DFT results

With r2SCAN+rVV10, we obtain for HfS2Br2 (space group P-1) an exfoliation energy of 13.4 meV/Å², an exfoliation energy of 54 meV/atom and a layer ionisation energy of 6.36 eV.
With r2SCAN+rVV10, we obtain for MgPTe3 (space group C2/m) an exfoliation energy of 15.4 meV/Å², an exfoliation energy of 65 meV/atom, an exfoliation energy from a better stacking of 16.2 meV/Å² and a layer ionisation energy of 5.54 eV.
With r2SCAN+rVV10, we obtain for MnSAt (space group Pmmn, No. 59) an exfoliation energy of 19.4 meV/Å², an exfoliation energy of 59 meV/atom, a layer states at Fermi level of 0.66 per eV per atom, a layer work function of 5.44 eV and a layer thickness between outermost nuclei of 6.19 Å.
With r2SCAN+rVV10, we obtain for PaCu2NaCl8 (space group P-1, No. 2) an exfoliation energy of 11.6 meV/Å², an exfoliation energy of 54 meV/atom and a layer ionisation energy of 6.04 eV.
Calculations on FePdTe4 (space group P2/m) with r2SCAN+rVV10 yield an exfoliation energy of 32.7 meV/Å², an exfoliation energy of 149 meV/atom, a layer states at Fermi level of 0.24 per eV per atom, a layer band overlap of 0.13 eV and a layer work function of 4.78 eV.
Calculations on Na2HfO6H6 (space group R-3, No. 148) with r2SCAN+rVV10 yield an exfoliation energy of 32.3 meV/Å², an exfoliation energy of 65 meV/atom, an exfoliation energy from a better stacking of 35.6 meV/Å² and a layer ionisation energy of 5.90 eV.
With r2SCAN+rVV10, we obtain for SnAsSe4 (space group C2/m) an exfoliation energy of 18.7 meV/Å², an exfoliation energy of 75 meV/atom, a layer states at Fermi level of 0.36 per eV per atom, a layer work function of 5.80 eV and a layer thickness between outermost nuclei of 3.14 Å.
Calculations on zirconium triselenide (space group P21/m, No. 11) with r2SCAN+rVV10 yield an exfoliation energy of 20.3 meV/Å², an exfoliation energy of 52 meV/atom, a layer ionisation energy of 5.65 eV and a layer electron affinity of 4.79 eV.
Calculations on BaSrRh2Si2 (space group P4mm) with r2SCAN+rVV10 yield an exfoliation energy of 46.2 meV/Å², an exfoliation energy of 128 meV/atom, a layer states at Fermi level of 0.81 per eV per atom, a layer step in vacuum level of 0.21 eV and a layer thickness between outermost nuclei of 5.50 Å.
With r2SCAN+rVV10, we obtain for CoNiTe2 (space group P-4m2, No. 115) an exfoliation energy of 32.7 meV/Å², an exfoliation energy of 117 meV/atom, a layer states at Fermi level of 0.51 per eV per atom, a layer work function of 4.55 eV and a layer thickness between outermost nuclei of 3.39 Å.
Calculations on YICl (space group C2/m, No. 12) with r2SCAN+rVV10 yield an exfoliation energy of 13.5 meV/Å², an exfoliation energy of 60 meV/atom and a layer ionisation energy of 4.27 eV.
With r2SCAN+rVV10, we obtain for stannous selenide (space group Cmcm, No. 63) an exfoliation energy of 31.2 meV/Å², an exfoliation energy of 140 meV/atom, a layer ionisation energy of 4.48 eV and a layer electron affinity of 3.26 eV.